DFT results

At the DFT (PBEsol) level, a (10-11)-oriented surface of rhombohedral AlCu2Co2 (R-3m) (6.6 Å thick layer) shows a magnetic moment of 0.43 μB/atom.

At the DFT (r2SCAN) level, the (11-20) surface of Co4Cu3 (R-3m) (4.9 Å film) shows a magnetic moment of 1.10 μB/atom.